TM run on Ir₃Ca₂As₄ [P4mm] (remark: doubtful) finished: density of states within about 0.2 eV of the Fermi level = 0.402 states/eV per atom